Computed values

Within RPBE//rev-vdW-DF2, the reaction CH3CH2I* → CH3CHI* + H* on Ir(111) precovered with 2.5 Me-amd per nm² (1.61 nm² cell, Me-amd: N,N'-dimethylacetamidinate) (remark: any barrier to entering the layer is left out) is found to have an apparent activation energy relative to the gas-phase reactant of 2.21 eV.